Computed values

With revTPSS, we obtain for ScBiSb2Se3Te3 (space group Pm) (remark: doubtful: it includes the strain energy of another functional's geometry) a mixing enthalpy with respect to Pm Bi2Sb2Se3Te3 and Pm Sc2Sb2Se3Te3 of 1.816 meV atom⁻¹.